According to r2SCAN, Rb4Sr4AsPBi2 (space group I4mm) has an electron effective mass of 0.21 m_0.